First-principles data

An In atom (bonded to 6 O at 2.05 to 2.46 Å) in low-density a-InGaZnO$_{4}$ (ρ = 5.53 g/cm³) (quenched structure 6, no defects) was studied in DFT-r2SCAN (remark: such values missed their lab check, which had only other elements; a learned potential made the glass), where its indium-115 quadrupolar coupling C_Q equals 171 MHz and its EFG asymmetry parameter η equals 0.76.